Calculated properties

PET-MAD-S 1.6 (machine-learned potential) gives Ca4AsS2Cl (I4/mmm) a Voigt–Reuss–Hill shear modulus of 33.45 GPa, a Hill-averaged Young's modulus of 81.54 GPa, a single-crystal elastic constant C11 of 116.7 GPa, a single-crystal elastic constant C12 of 18.84 GPa, a single-crystal elastic constant C13 of 18.69 GPa and a single-crystal elastic constant C33 of 91.75 GPa.
PET-OMAD-S (machine-learned potential) predicts that ScZr2Mg (I-4m2) has a Voigt–Reuss–Hill shear modulus of 37.25 GPa, a Hill-averaged Young's modulus of 95.77 GPa, a single-crystal elastic constant C11 of 95.80 GPa, a single-crystal elastic constant C12 of 67.85 GPa, a single-crystal elastic constant C13 of 54.77 GPa and a single-crystal elastic constant C33 of 124.7 GPa.